With B2GP-PLYP-D3(BJ)//ωB97X-D3(BJ), we obtain for the gas-phase dissociative electron attachment e⁻ + CoCp(CO)2 → CoCp(CO)⁻ + CO (remark: not checked against measurements; the double hybrid and the other functionals disagree) a reaction threshold energy from thermochemistry at 0 K of 2.22 eV.
With CCSD(T)//ωB97X-D3(BJ), we obtain for the gas-phase electron–CH<sub>2</sub>NH<sub>2</sub> collision process yielding the NH<sub>2</sub>CH⁺ fragment ion, a neutral H atom and 2 free electrons (parent molecule: aminomethyl radical) (remark: not checked against measurements) a reaction threshold energy from thermochemistry at 0 K of 11.28 eV.
Calculations on zirconium at the Σ5 (210)[001] symmetric tilt grain boundary in bcc molybdenum (energetically preferred site, 0.89 nm² of boundary area per solute atom) with r²SCAN yield a nearest Mo neighbour distance from the Zr solute of 2.81 Å, a net Bader charge of the Zr solute of 1.32 e and a volume of the Voronoi polyhedron around the Zr solute of 19.2 Å3.
Calculations on the aqueous half-reaction [Cu(HS)(H2O)4]⁺ + e⁻ ⇌ [Cu(HS)(H2O)] + 3 H2O (ligand, in any protonation state: sulfide) with r²SCAN-D4/SMD//B3LYP-D4 with no outer waters and a literature proton hydration energy (remark: the same calculation in ωB97M-V/SMD missed its lab check; the method's mean absolute error on like measurements is 0.26 V) yield a standard-state reduction potential referenced to SHE of 0.46 V.
With GGA-PBEsol, we obtain for wurtzite GaN alloyed with Y at 33.3% of the cation sites (σ = 0, Ga<sub>32</sub>Y<sub>16</sub>N<sub>48</sub> SQS (one configuration), homogeneous P reversal, wurtzite → h-BN-like → inverted wurtzite) (remark: not checked against measurements) a transition-state energy for polarization switching, relative to the initial polar state of 225.6 meV per formula unit and an energy offset of the reversed-polarization state from the starting state, without dopant migration of 0.3 meV per formula unit.
Calculations on the 180° domain wall on (010) in polar orthorhombic (Pca21) ZrO2 (with the tetragonal pattern reversed and the polar layers in register, which is locally Pbca, strained across the polar axis by +1.5% along a and 0% along b) with GGA-PBEsol (remark: not checked against measurements) yield a domain-wall energy of -3.2 mJ/m², an energy barrier for collective wall migration by one step (O remains in its cation tetrahedron) of 527.4 mJ/m² and a ΔP across the domain wall with O confined to its cation tetrahedron of 103.1 μC cm⁻².
Calculations on bond scission in COH* to give OH* and a carbon adatom on the Si-terminated PtSi(011) facet (axes ordered b < a < c) with rev-vdW-DF2 yield a TS C···O distance (bond cleavage) of 1.69 Å, a magnitude of the TS imaginary frequency with the slab atoms held fixed of 143 1/cm, a Bader charge on the adsorbate in the transition state (net) of -1.20 e and a zero-point energy correction to the forward activation energy of -0.07 eV.
With transition-state theory on rev-vdW-DF2//r²SCAN+rVV10, we obtain for the reaction O-[C4H12NSi]* + HfCpCl3 → O-Hf(C5H5)Cl2* + [C4H12NSi]Cl (HfCpCl3 = trichloro(cyclopentadienyl)hafnium) at a full inhibitor layer of bis(dimethylamino)dimethylsilane (bound by SiMe2(NMe2)2 + H* → SiC4H12N* + C2H7N; 1.7 per nm²), less one molecule per cell, on amorphous HfO2 with 6.7 OH per nm² (1.19 nm² cell, gas at 10 Pa) (remark: not checked against measurements; one patch of a glass that a learned potential made; with estimated vibrations) a lg(r<sub>net</sub> / s⁻¹) per site, competing pathways excluded, T = 150 °C of -17.7, a lg(r<sub>net</sub> / s⁻¹) per site, competing pathways excluded, T = 250 °C of -14.9 and a lg(r<sub>net</sub> / s⁻¹) per site, competing pathways excluded, T = 350 °C of -12.9.
With PBE0-D3(BJ)/SMD//B3LYP-D4 with 12 explicit outer waters, we obtain for the aqueous [Sn(OH)<sub>5</sub>(H<sub>2</sub>O)]⁻/[Sn(OH)<sub>3</sub>]⁻ redox couple (reduction consumes 2 H⁺ and 2 e⁻ and releases 3 H<sub>2</sub>O) (remark: the method's mean absolute error on like measurements is 0.19 V) a standard-state reduction potential referenced to SHE of 0.18 V.
Calculations on wurtzite GaN alloyed with In at 16.7% of the cation sites ((0001) layer biaxially strained by +2%, one quasi-random Ga<sub>40</sub>In<sub>8</sub>N<sub>48</sub> structure, one polar domain) with LDA (remark: the same calculation in r2SCAN+rVV10 missed its lab check) yield a clamped-film piezoelectric coefficient d<sub>33</sub>,f along the film normal of 3.51 pm/V.
Calculations on the reaction O-H* + AlMe2(OiPr) → O-AlMe2* + iPrOH (AlMe2(OiPr) = isopropoxodimethylaluminium) on a-Al<sub>2</sub>O<sub>3</sub> slab with 7.2 surface OH per nm² (1.11 nm² slab cell, gas phase at 10 Pa) with transition-state theory on optB88-vdW//r²SCAN+rVV10 (remark: r2SCAN+rVV10 missed its lab check on sticking probabilities; an unconfirmed saddle; includes a surface proton's move; one patch of a glass that a learned potential made; the slab has a lower form; with estimated vibrations) yield an Arrhenius activation energy referenced to the adsorbed state at 250 °C of 0.18 eV, a log10 of the first-order rate constant for reaction of the adsorbed species, in s⁻¹, at 250 °C of 12.0 and a log10 of the rate constant of the reverse reaction in s⁻¹ at 250 °C of 12.6.
With ωB97M-V//ωB97X-D3(BJ), we obtain for the gas-phase dissociation MoMeF2⁺ → MoF2⁺ + CH3 (remark: not checked against measurements) a dissociation energy at 0 K of 2.83 eV.
With LAK on r²SCAN geometries, we obtain for an O atom (bonded to 1 In, 1 Ga and 1 Zn at 1.80 to 2.02 Å) in a-InGaZnO<sub>4</sub> cooled at a rate of 3 × 10¹² K/s (undefected host, quenched structure no. 5) (remark: such values missed their lab check; a learned potential made the glass) a ¹⁷O C_Q of 5.06 MHz.
Calculations on a pair of neutral Ge and Cs atoms in vacuum (lowest-lying state found, measured from the free-atom dissociation limit) with scalar-relativistic r²SCAN (remark: not checked against measurements) yield an interaction energy at a separation of 2.2 Å of 1.593 eV, an interaction energy at a separation of 2.4 Å of 0.308 eV, an interaction energy at a separation of 2.6 Å of -0.809 eV and an interaction energy at a separation of 2.8 Å of -1.436 eV.
With r²SCAN+rVV10, we obtain for tetragonal (P42/nmc) HfO2 with N on 1.56% of the anion sites and F on 1.56% of the anion sites (stress-free, Hf32O62NF cell) an effective coordination number (ECN) of N of 3.8 and an average bond length of N of 2.110 Å.
With GGA-PBEsol, we obtain for an unsupported Ø 0.98 nm nanowire with [2-1-10] axial orientation, made of cobalt (Co) [P6<sub>3</sub>/mmc, #194] (18-atom repeat unit, axial transport at 300 K) (remark: not checked against measurements; a lower magnetic state may have been missed) a ballistic conductance G with a rigid -0.2 eV shift of the Fermi level of 12.4 G₀, a ballistic conductance G with a rigid -0.1 eV shift of the Fermi level of 14.0 G₀, a ballistic conductance G with a rigid +0.1 eV shift of the Fermi level of 14.4 G₀ and a ballistic conductance G with a rigid +0.2 eV shift of the Fermi level of 14.1 G₀.
Calculations on the reaction SiH3(NiPr2) → SiH3* + NiPr2* (dissociative adsorption) on O(2×2)/Ru(0001) (θ = 0.25 ML, hcp hollow) (slab model with a 1.01 nm² lateral cell) with r²SCAN+rVV10 (remark: this method missed its lab check on barriers; a barrierless path may exist; other bonds change too) yield a reverse activation energy of 0.12 eV.
Calculations on a Hf atom (bonded to 4 O at 2.02 to 2.12 Å and 2 Mo at 2.96 to 3.32 Å; 2.6 Å into the monoclinic HfO2(010) from the electrode's outer plane) in a stack of monoclinic HfO2(010) between Mo(110) electrodes with r²SCAN (remark: one small model of the interface) yield a Bader partial charge q of hafnium (ground state) of 2.19 e and an increase in electron population on the core-hole atom from states within about 1 eV of the Fermi energy of 0.53.
Calculations on gaseous Ga(NMe2) (name: (dimethylamido)gallium) with B2GP-PLYP-D3(BJ)//ωB97X-D3(BJ) (remark: not checked against measurements) yield an adiabatic IE of 7.43 eV.
With r²SCAN+rVV10, we obtain for the tetragonal (P42/nmc) phase of ZrO<sub>2</sub> doped with Nd on 6.25% of cation sites, with 1.56% of the O sites vacant for charge compensation (stress-free, Zr<sub>30</sub>Nd<sub>2</sub>O<sub>63</sub> SQS supercell, one configuration) (remark: not checked against measurements) a shortest pseudocubic lattice parameter of 5.111 Å, an intermediate pseudocubic lattice parameter of 5.124 Å and a pseudocubic long-axis length of 5.197 Å.
Calculations on the reaction Br* + H* → HBr(g) (recombinative desorption) at an adatom and the nearest rest atom (Si-Br and Ge-H) on otherwise clean silicon(111)-2×2 with adatoms (slab model with a 1.54 nm² lateral cell) with transition-state theory on RPBE//r²SCAN+rVV10 (remark: r2SCAN+rVV10 missed its lab check on barriers; the products lie above the transition state; the saddle may be that of another motion) yield a log10(k/s⁻¹) at 400 °C of 0.9, a log10(k/s⁻¹) at 600 °C of 3.7, a log10(k/s⁻¹) at 800 °C of 5.6 and a log10(k/s⁻¹) at 1000 °C of 6.8.
Calculations on a Ga atom (bonded to 5 O; to 4 O without the defect; 3.32 Å from the defect) at an O vacancy (charge 0; the missing O was bonded to 3 Ga; nearest metals Ga at 1.5 Å, Ga at 1.6 Å, Ga at 2.5 Å, Ga at 3.3 Å and Ga at 3.3 Å) in amorphous Ga<sub>2</sub>O<sub>3</sub> with HSE06 on r²SCAN geometries (remark: such values missed their lab check; a learned potential made the glass) yield a NQCC C_Q for Ga-71 of -15.9 MHz.
Calculations on an O atom (bonded to 1 In and 3 Ga; 2.74 Å from the defect) at interstitial H (charge -1; as H on metal; nearest metals Ga at 1.6 Å, Zn at 1.8 Å, Ga at 3.0 Å, Ga at 3.3 Å and Zn at 3.4 Å) in amorphous In-Ga-Zn-O (In:Ga:Zn = 1:3:2) with LAK on r²SCAN geometries (remark: such values missed their lab check; a learned potential made the glass; usually not the lowest form at this charge) yield a ¹⁷O C_Q of 0.93 MHz.
With PBEsol + non-self-consistent spin-orbit coupling on rescaled r²SCAN geometries, we obtain for tungsten (W) [Im-3m, #229] (remark: not checked against measurements) a bulk Sharvin conductance per unit area in the [100] direction at 300 K of 0.890 ×10¹⁵ S/m².
With PBE0-D3(BJ)//ωB97X-D3(BJ), we obtain for the gas-phase dissociation MoCl5(NHMe2) → MoCl5 + HNMe2 (remark: not checked against measurements) a BDE(0 K) of 1.15 eV.
Calculations on a C atom (bonded to 3 H and Pt, and to Ru of the surface) of intact adsorbed Pt(MeCp)Me3 on bare RuAl(110) (coverage 1.00 per nm²) with r²SCAN on r²SCAN+rVV10 geometries (remark: partly dissociated, with a bond stretched by over 18%; at best metastable, as a reacted form is lower) yield a ground-state partial charge on C from Bader analysis of -0.28 e, an atoms-in-molecules (AIM) charge on C with the core vacancy present and its charge counted of -1.06 e and a core-hole-induced increase in the adsorbate's Bader electron count (overestimates CT) of 0.72.
Calculations on a Zn atom (bonded to 4 O; 3.68 Å from the defect) at an O vacancy (charge 0; the missing O was bonded to 2 In and 1 Ga; nearest metals Ga at 1.5 Å, In at 1.8 Å, Zn at 3.2 Å, In at 3.3 Å and Zn at 3.4 Å) in amorphous In-Ga-Zn-O (In:Ga:Zn = 5:1:6) with r²SCAN (remark: such values missed their lab check; a learned potential made the glass; includes a lasting rearrangement of the glass) yield a nuclear quadrupole coupling constant C_Q of ⁶⁷Zn of 12.3 MHz and an EFG asymmetry parameter η of 0.22.
With rev-vdW-DF2, we obtain for the band of the rock of NH2 bonded to Al and N (mixed with the twist of NH2 bonded to Al and N; one mode per cell) at the reacting site after the step N2H4(g) → N2H3* + H* (at two bonded surface atoms (bare Al and bare N)) on clean AlN(10-10) (computational cell 1.2 nm² in area) (remark: not checked against measurements; the product may have lower forms) an infrared intensity per cell for polarization perpendicular to the surface of 0.0 km/mol.
Calculations on Zn single atom on defective free-standing 1H-MoSe<sub>2</sub> monolayer with a four-atom vacancy (1 Mo + 3 neighbouring Se) cut from the upper side (adsorbed from below) with r²SCAN+rVV10 yield a Bader charge of Zn of 0.44 e, a local magnetic moment on the Zn atom from Hirshfeld partitioning of 0.00 μB, a total magnetic moment of 0 μB, a shortest Zn–Se distance d<sub>min</sub> of 2.45 Å and a shortest Zn–Mo distance d<sub>min</sub> of 2.73 Å.
Calculations on the gas-phase electron-impact dissociative ionization e + Ni(CO)<sub>3</sub>(PH<sub>3</sub>) → Ni(CO)<sub>3</sub>⁺ + PH<sub>3</sub> + 2e with r²SCAN-D4//ωB97X-D3(BJ) (remark: not checked against measurements; the double hybrid and the other functionals disagree) yield a reaction threshold energy from thermochemistry at 0 K of 9.77 eV.
With r²SCAN, we obtain for the lanthanum vacancy defect at the (112)-oriented surface of ThSi<sub>2</sub>-type LaSi<sub>2</sub> terminated by silicon atoms (unreconstructed, termination with the lowest surface energy) (remark: not checked against measurements; a lower path may exist; this ideal face wouldn't be stable in equilibrium) a Vineyard pre-exponential factor of the jump rate across [-110] of 7.4 THz and a magnitude of the imaginary phonon frequency at the diffusion saddle point, across [-110] of 1.1 THz.
With HSE06 on r²SCAN+rVV10 geometries, we obtain for ZnO in the flat-layer P6_3/mmc-type hexagonal structure (planarity imposed), 33.3% of cation sites occupied by Be (stress-free, Zn<sub>32</sub>Be<sub>16</sub>O<sub>48</sub> SQS supercell, one configuration) (remark: not checked against measurements) an energy above the wurtzite phase of 203.4 meV per formula unit.